Calculated properties

compound  space group  case  functional  result  experiment
nickel monosilicide (NiSi)  No. 59  (010) surface plane, thickness t = 14.6 Å  DFT (LDA)  vacuum work function 5.1 eV  NiSi (Pnma): work function 4.82 eV
Zn3Cd2S4Se  Cm  -  DFT-PBE  calculated bandgap energy 1.4 eV  -
Hf6C5  C2/m  Cl substituting for C (site 1 of 3), 6.67% Cl  DFT-PBE  DOS within ~0.4 eV of E_F 0.267 states/eV per atom  -
Y2CO  No. 166  (10-10) surface plane, thickness t = 4.0 Å  MACE-MPA-0 (machine-learned potential)  specific surface energy 1.4 J m-2  -
palladium phosphide (Pd3P)  No. 62  (010) surface plane, thickness t = 11.1 Å  DFT-r2SCAN  vacuum work function 4.4 eV  -
chromium(VI) oxide (CrO3)  No. 40  -  DFT-HSE06  calculated widest gap in the density of states around E_F 3.377 eV; calculated HOMO-LUMO energy gap ΔE_HL 3.377 eV  band gap 2.0 eV
Sr4As2O  No. 139  (100) surface plane, thickness t = 12.0 Å  DFT-PBEsol  vacuum work function 2.8 eV  -
Li5Mg intermetallic  No. 189  -  DFT-PBE  DOS within ~0.4 eV of E_F 0.447 states/eV per atom; orientationally averaged unscreened plasma frequency 5.919 eV; in-plane Drude plasma frequency 5.737 eV; free-carrier plasma energy in the c direction 6.268 eV; ρ × λ (directional average) 11.16 10⁻¹⁶ Ω m²; ρλ perpendicular to the c-axis 11.60 10⁻¹⁶ Ω m²  -